Crystal & Symmetry & System & Functional & Remark & Result & experiment \\
\hline
TaNbW$_{6}$ & P4/mmm & neutral niobium antisite on the tantalum site (NbTa), 32-atom simulation cell, with respect to the elemental phases & DFT (r2SCAN) & - & energy of formation 0.10 eV & - \\
Sr$_{2}$Rh$_{3}$Sb$_{4}$(110) & Fmmm & 10.3 Å thick film & hybrid DFT (HSE06) & - & calculated band gap E$_{g}$ 0.00 eV & - \\
ZrSnS$_{2}$Se$_{2}$ & C2/m & - & DFT (LDA) & - & V/N 23.5 Å^3/atom & - \\
NaPdPS$_{4}$ & Fmmm & neutral phosphorus antisite on the sulfur site (PS), 28 atoms per supercell & TASK & - & total spin magnetic moment of the cell 1.001 μB; maximum atom-resolved spin moment 0.317 μB & - \\
PdPS & P213 & neutral Pd-on-S antisite, 24-atom cell, from the pure elements & SevenNet-l3i5 (machine-learned potential) & - & energy of formation 1.19 eV & - \\
Ca$_{2}$Ir$_{4}$NiP$_{3}$ & P$\bar{4}$m2 & iridium-site manganese (MnIr) (site 3 of 3), sublattice concentration 1/12 & hybrid DFT (HSE06) & doubtful: it includes the strain energy of another functional's geometry & ΔE$_{sub}$ 0.44 eV & - \\
Sn2AsTe & R-3m & I substituting for Te, 1 in 7 & DFT (PBEsol) & - & ΔE$_{sub}$ -0.31 eV & - \\
Pd$_{4}$Cu$_{3}$Sn$_{2}$(001) & C2/m & 15.9 Å thick film & DFT (PBEsol) & - & density of states N(E) averaged over approximately E$_{F}$ ± 0.2 eV 0.393 states/eV per atom & - \\
EuBi2O4Cl & P4/mmm & neutral Eu vacancy, 32-atom cell & DFT (PBEsol) & - & density of states N(E) averaged over approximately E$_{F}$ ± 0.4 eV 0.583 states/eV per atom; spin polarisation of the electronic states near the Fermi level 78.83 %; total spin magnetic moment of the cell 15 μB; maximum atom-resolved spin moment 5.878 μB & - \\
rubidium bromide (RbBr) & R3m & - & GW (G0W0 from PBE) & - & calculated band gap E$_{g}$ 6.49 eV & RbBr (rock salt, Fm-3m): band gap 7.2 eV (mostly low-temperature values) \\
Ga7AlAs8 & Fmm2 & Zn substituting for Ga (site 2 of 3), 1 in 14 & hybrid DFT (HSE06) & - & calculated widest DOS gap near the Fermi level E$_{F}$ 1.472 eV; calculated E$_{LUMO}$ − E$_{HOMO}$ 0.000 eV & - \\
PbMn$_{2}$Br$_{6}$ & - & bromine-site chlorine (ClBr) (next to 3 Mn) in a sheet, sublattice concentration 1/18 & DFT (LDA) & - & E$_{vac}$ − E$_{VBM}$ 6.58 eV & - \\
Sn$_{2}$PtS$_{6}$ & C2/m & - & PET-OMat-S+D3(BJ) (machine-learned potential) & - & formation energy per atom -0.54 eV atom⁻¹ & - \\
La$_{3}$ZnIn$_{2}$(101) & P4/mmm & 10.8 Å thick film & r2SCAN+rVV10+SOC & - & workfunction 3.20 eV & - \\
CuGa$_{4}$Al & I4/mcm & neutral interstitial copper (Cu$_{\mathrm{i}}$), 24 atoms per supercell & DFT (PBEsol) & - & density of states N(E) averaged over approximately E$_{F}$ ± 0.4 eV 0.323 states/eV per atom & - \\
rutile titanium(IV) oxide & P4$_{2}$/mnm & oxygen-site bromine (BrO), sublattice concentration 1/32 & r2SCAN+D3(BJ)-ATM & - & calculated widest DOS gap near the Fermi level E$_{F}$ 2.084 eV; calculated E$_{LUMO}$ − E$_{HOMO}$ 0.000 eV & undoped TiO2 (rutile, P42/mnm): band gap 3.03 eV (direct forbidden) \\